Simulation summary

Ni(CO)4 adsorbed on Al/Ni-terminated NiAl(110) precovered with 5.3 CH3 per nm², 0.94 nm² cell / rev-vdW-DF2 (remark: the layer rearranges into a lower form than its reference) / Ni–C bond length in the adsorbate: 1.81 angstrom / C–O bond length in the adsorbate: 1.15 angstrom